- C8HN4O2Rb (P21/c), (001) surface, ending in N over C: r2SCAN+rVV10 outer atoms move out from slab middle (N) -0.22 Å